Calculations on FeNaO4Sn (space group Pnma) (temperature: 300) with Boltzmann equation in r2SCAN+U (remark: without scattering by spins) yield a κ_l,avg (300 K, phonon BTE, r2SCAN+U) of 6.64 W/(m K), a lattice thermal conductivity κ_l along the lowest-conductivity direction, calculated with r²SCAN+U at 300 K of 3.57 W/(m K) and a lattice thermal conductivity anisotropy κ_max/κ_min at 300 K (r2SCAN+U) of 3.22.
Calculations on AlGaN2 (space group P3m1) with AMSET without the carriers' screening of phonons (r2SCAN's bands fitted to HSE06's, with spin-orbit coupling) yield a POP share of the total hole scattering rate at 600 K (pure crystal) of 86 %, a p-type power factor anisotropy at 600 K (AMSET, best-axis peak over worst-axis value at the same doping) of 1.6, a (S²σ)_max for hole doping along the highest-PF axis (AMSET, T = 600 K) of 12.4 μW/(cm K²), a p-type conductivity at p = 10¹⁹ cm⁻³ and 600 K (AMSET) of 10 S/cm and an AMSET carrier mobility at a p-type doping level of 10¹⁹ cm⁻³ and T = 600 K of 7 cm2/V·s.
Calculations on MgO8Zn7 (space group P3m1) (temperature: 300) with Boltzmann equation in r2SCAN yield an average κ_L at 300 K (BTE, r2SCAN) of 28.81 W/(m K), a lowest directional κ_L at 300 K (r2SCAN) of 27.1 W/(m K), a ratio of κ_L in the most conductive direction to that in the least conductive at 300 K (Boltzmann transport, r²SCAN) of 1.18 and an average frequency-normalised phonon linewidth at 300 K (Boltzmann transport, r2SCAN) of 0.90 %.
With r2SCAN+rVV10, we obtain for Ca3Se2Te (space group Immm) a B_0 of 49 GPa.